DFT results

Boltzmann equation in the hybrid HSE06 run on Sc4C3 (space group I-43d, No. 220) finished: κL,max/κL,min at 300 K (HSE06, BTE) = 1.00, lattice thermal conductivity along the least conductive direction at 300 K (BTE, HSE06) = 11.79 W m-1 K-1, mean relative phonon linewidth at 300 K (HSE06) = 1.0 %, average lattice thermal conductivity at 300 K from the Boltzmann transport equation (HSE06) = 11.79 W m-1 K-1